Calculated properties

Within r2SCAN+rVV10, RuNi3 [R-3m] (remark: doubtful: it includes the strain energy of another functional's geometry) is found to have an E_form of 0.16 eV/atom.
AlGaO3 [R-3] was studied in PBEsol, where its E_form equals -2.52 eV/atom.
Within PBE, Zn6CdCaS8 [P-42m] is found to have an E_form of -0.88 eV/atom.
Within LDA, CdSnSSe [R3m] is found to have an E_form of -0.49 eV/atom.
Within PBE, MnKO2 [I-42d] is found to have an E_form of -1.63 eV/atom.
YSc3N [Pm-3m] was studied in MACE-MPA-0 (machine-learned potential), where its E_form equals -0.54 eV/atom.
Measurements on AlPO4 (phase not stated) find a formation enthalpy of -1733.8 kJ/mol, or -2.9949 eV/atom (single crystal, 298 K). Within PBEsol, AlPO4 [P-421m] is found to have an E_form of -2.25 eV/atom.
CdLu2S4 [Fd-3m] was studied in LAK (remark: doubtful: it includes the strain energy of another functional's geometry), where its E_form equals -2.02 eV/atom.